Simulation summary

Compound  Case  Theory  Remark  Supercell dipole moment change due to adsorption, positive when the positive end points to the vacuum [e Å]  Zero-point energy correction to the adsorption energy [eV]  Entropy change on adsorption (harmonic approximation, 250 °C, 1 bar) [J/(mol K)]
methylated amorphous SiO2 with 2.8 Si-CH3/nm² and 1.4 OH/nm² (model of SiOCH)  H2 adsorbed on a full inhibitor layer of hexamethyldisilazane (bound by SiMe3(NHSiMe3) + H* → SiC3H9* + SiC3H11N; 0.7 per nm²), simulation cell cross-section 1.45 nm²  r2SCAN+rVV10  one patch of a glass that a learned potential made; the slab may have a lower form  0.02  0.05  -73
a-Si3N4 with 4.3 F/nm² and 4.3 NH/nm²  (cyclopentadienyl)tris(dimethylamido)hafnium adsorbed, simulation cell cross-section 1.16 nm²  r2SCAN+rVV10  one patch of a glass that a learned potential made; the adsorbed molecule has a nearly broken bond; the slab has a lower form  0.49  0.16  -276